DFT results

monoclinic La2Ni2O5 in #15 by HISS -> largest on-site spin moment 1.736 Bohr magnetons
monoclinic MnCO3 in #13, neutral carbon vacancy defect (VC), 40-atom supercell, referenced to the pure elements by r2SCAN+rVV10 (remark: not the ground state) -> formation enthalpy 5.25 eV
tetragonal Zr2AgAl in #123, neutral aluminum vacancy defect (VAl), 32-atom supercell, referenced to the pure elements by r2SCAN -> formation enthalpy 2.98 eV
monoclinic MgNi6In5(100) in #12, t_film = 19.6 Å by LDA -> vacuum work function 4.79 eV
FePbO3 in R-3 by rev-vdW-DF2 (remark: doubtful: it includes the strain energy of another functional's geometry) -> E_f -1.32 eV per atom
BaCaSn, film, in (001) orientation,, ca. 10 Å thick, outermost barium exchanged for strontium by HSE06 -> theoretical bandgap energy 0.62 eV
orthorhombic CoPd2(001) in #71, t_film = 4.0 Å by BEEF-vdW -> D(E) averaged from about 0.2 eV below to about 0.2 eV above EF 1.375 states/eV per atom, DOS spin polarization near EF -75.11 %, largest on-site spin moment 2.125 Bohr magnetons
tetragonal Ni2CuIn(100) in #139, t_film = 7.7 Å by PBEsol -> D(E) averaged from about 0.2 eV below to about 0.2 eV above EF 0.600 states/eV per atom
antiperovskite Fe3PtN, carbon at the nitrogen position (CN), 25% C substitution by HSEsol -> cell spin magnetic moment 37.22 Bohr magnetons, largest on-site spin moment 3.016 Bohr magnetons
WMo5C3 in Cm, neutral C vacancy (next to 4 Mo and 2 W), 36-atom cell, from the pure elements by r2SCAN+SOC (remark: doubtful: it includes the strain energy of another functional's geometry) -> formation enthalpy 0.44 eV
Sc2ZnO4 in R3m, neutral Sc vacancy (6-fold site), 28-atom cell by RS-DDH -> theoretical largest spacing between adjacent energy levels near the Fermi level 2.995 eV, theoretical energy gap between occupied and unoccupied states 1.712 eV, cell spin magnetic moment 3 Bohr magnetons, largest on-site spin moment 0.728 Bohr magnetons
monoclinic Pd4Au2Cu5(100) in #12, t_film = 6.4 Å by PBEsol -> vacuum work function 4.91 eV
CrCo5As in P4/mmm, neutral Cr vacancy, 28-atom cell by r2SCAN (remark: doubtful) -> D(E) averaged from about 0.4 eV below to about 0.4 eV above EF 0.910 states/eV per atom, DOS spin polarization near EF -69.39 %, cell spin magnetic moment 15.17 Bohr magnetons, largest on-site spin moment 2.715 Bohr magnetons
cubic YPo(001) in #225, t_film = 12.5 Å by PBEsol -> D(E) averaged from about 0.2 eV below to about 0.2 eV above EF 0.641 states/eV per atom
orthorhombic RuB(100) in #71, t_film = 5.8 Å by r2SCAN -> D(E) averaged from about 0.2 eV below to about 0.2 eV above EF 0.494 states/eV per atom
orthorhombic La3Ni2Ge2(100) in #71, t_film = 6.4 Å by r2SCAN -> surface energy σ 1.12 J m⁻²